Formula  Space group  System  Method  Remark  On-site force constant of Sn (softest direction) [eV/Å²]  On-site force constant of Sn (intermediate direction) [eV/Å²]  On-site force constant of Sn (stiffest direction) [eV/Å²]
4H-SiC  -  carbon-site tin (Sn_C), polytype: 4H, site: C (hexagonal), charge: +1, unpaired electrons: 1  DFT-PBEsol  rough, as its electronic state depends on the k-points; sensitive to a small gap between the defect's levels  18.0  22.8  24.3
bixbyite In2O3  Ia-3  indium-site tin (Sn_In), S6 site of the In sublattice, net charge +1  DFT-HSE06  -  17.8  27.4  27.4
ZnInGaO4  R3m  zinc-site tin (Sn_Zn), ordered structure, +2 charge state  DFT-PBEsol  its small supercell probably lowers the symmetry  24.9  26.6  26.6